Calculated properties

Q: What does HSE06 give for MgCdSeS [P3m1]?
A: The calculated band gap is 2.42 eV.